Computed values

crystal  symmetry  method  volume [Å³ per atom]
V2CAs2  R-3m  rVV10  15.3